VMnYSi2(100) (I-4m2), 7.6-Å-thick slab; PET-OMat-S (machine-learned potential); surface energy γ: 1.88 J m-2
ordered PtGe0.5Sn0.5(100) (Pmmn), 4.0-Å-thick slab; r2SCAN meta-GGA; surface energy γ: 0.84 J m-2
CoUP2(100) (P4/nmm), 3.7-Å-thick slab; DFT (PBEsol); surface energy γ: 1.73 J m-2
GaRbCs2F6(110) (Fm-3m), 6.5-Å-thick slab; r2SCAN+rVV10+SOC (remark: doubtful: it includes the strain energy of another functional's geometry); surface energy γ: 0.40 J m-2
TaCo6Si6 (P6/mmm), (10-11) surface, 3.6 Å film; HISS (remark: doubtful: it includes the strain energy of another functional's geometry); surface energy γ: 2.50 J m-2
SnCd2Pb2Se5(11-20) (R-3m), 6.3-Å-thick slab; DFT (PBEsol); surface energy γ: 0.48 J m-2
CoScCs2Br6(10-10) (P-3m1), 6.6-Å-thick slab; r2SCAN meta-GGA; surface energy γ: 0.12 J m-2
WPd3Cu2 (P4/mmm), (110) surface, 5.9 Å film; DFT (PBEsol); surface energy γ: 2.23 J m-2
ScAu2Zn2Ga (P-3m1), (11-20) surface, 8.9 Å film; DFT (PBEsol); surface energy γ: 1.09 J m-2
CoSr3C3N3(0001) (P63/m), 8.0-Å-thick slab; r2SCAN+rVV10; surface energy γ: 0.83 J m-2
AgRaPoF(100) (P4/nmm), 7.0-Å-thick slab; DFT (PBEsol); surface energy γ: 0.41 J m-2
HfMnSb2(10-10) (P-3m1), 3.4-Å-thick slab; DFT (PBEsol); surface energy γ: 1.15 J m-2
Ru2CaO6(11-20) (P-31m), 10.4-Å-thick slab; SCAN+rVV10 (remark: doubtful: it includes the strain energy of another functional's geometry); surface energy γ: 1.05 J m-2
Ta7Fe6 (R-3m), (10-11) surface, 4.2 Å film; EAM (force field); surface energy γ: 2.46 J m-2
CoSeS (P213), (001) surface, 5.6 Å film; vdW-DF-cx (remark: doubtful: it includes the strain energy of another functional's geometry); surface energy γ: 0.94 J m-2
scheelite-type rubidium perrhenate(001), 13.0-Å-thick slab; r2SCAN meta-GGA; surface energy γ: 0.18 J m-2
MnCu2Ga (Fm-3m), (110) surface, 8.3 Å film; DFT (PBEsol); surface energy γ: 1.57 J m-2
NiSc3C4(100) (Immm), 5.1-Å-thick slab; HSE06 hybrid DFT (remark: doubtful: it includes the strain energy of another functional's geometry); surface energy γ: 2.24 J m-2
ordered In0.5Al0.5P0.75As0.25(11-20) (P3m1), 10.1-Å-thick slab; DFT (PBEsol); surface energy γ: 0.67 J m-2
Sn2Ir2Ca(110) (P4/nmm), 6.5-Å-thick slab; PET-MAD-S 1.6 (machine-learned potential); surface energy γ: 1.18 J m-2
ordered CoGe0.2Si0.8(110) (P4/m), 18.1-Å-thick slab; BLYP (remark: doubtful: it includes the strain energy of another functional's geometry); surface energy γ: -0.15 J m-2
Ni3PdCo3(100) (I4mm), 5.0-Å-thick slab; DFT (PBEsol); surface energy γ: 2.41 J m-2
VTi2O4(100) (Fdd2), 4.7-Å-thick slab; DFT (PBEsol); surface energy γ: 1.15 J m-2
Ti2TaC3(11-20) (P-3m1), 9.2-Å-thick slab; HSEsol (remark: doubtful: it includes the strain energy of another functional's geometry); surface energy γ: 4.22 J m-2
ordered In0.2Ga0.2Al0.6P(100) (Imm2), 7.8-Å-thick slab; PET-MAD-S 1.6 (machine-learned potential); surface energy γ: 0.90 J m-2
MnSb2 (Pa-3), (111) surface, 7.5 Å film; vdW-DF-cx (remark: doubtful: it includes the strain energy of another functional's geometry); surface energy γ: 0.90 J m-2
Pd2Pt3Fe4(001) (C2/m), 23.0-Å-thick slab; EAM (force field); surface energy γ: 3.12 J m-2
AgLaOSe(100) (P4/nmm), 10.2-Å-thick slab; HSE06 hybrid DFT; surface energy γ: 0.82 J m-2
GaBNP(11-20) (P3m1), 4.8-Å-thick slab; HSE06 hybrid DFT; surface energy γ: 1.18 J m-2
AgLaCaSe3(001) (P21/m), 17.9-Å-thick slab; OFR2 (remark: doubtful: it includes the strain energy of another functional's geometry); surface energy γ: 0.42 J m-2
Bi3Pt2Mg8(100) (Cmmm), 13.4-Å-thick slab; PET-OMat-S (machine-learned potential) (remark: doubtful: the cell, or its vacuum, may be too small for this result); surface energy γ: 0.50 J m-2
Ni5Cu (P-6m2), (11-20) surface, 7.4 Å film; r2SCAN meta-GGA; surface energy γ: 2.31 J m-2